crystal; space group; method; result
ordered Hg0.2Cd0.8O; C2/m; r2SCAN; "interband ε2 (3 eV) 4.0; interband ε2 (5 eV) 4.7"
K-Zn-Bi compound KZnBi; P63/mmc; r²SCAN+rVV10; "interband ε2 (0.5 eV) 12; interband ε2 (0.75 eV) 7.6; interband ε2 (1 eV) 5.7; interband ε2 (1.25 eV) 4.8; interband ε2 (1.5 eV) 4.2; interband ε2 (2 eV) 4.9"
copper platinum telluride Cu3Pt3Te8; R-3m; r²SCAN+rVV10; "interband ε2 (0.5 eV) 27; interband ε2 (0.75 eV) 20; interband ε2 (1 eV) 21; interband ε2 (1.25 eV) 19; interband ε2 (1.5 eV) 21; interband ε2 (2 eV) 17"
Mg-Ni-Sn compound Mg14NiSn; Amm2; r2SCAN; "interband ε2 (3 eV) 5.0; interband ε2 (5 eV) 1.1"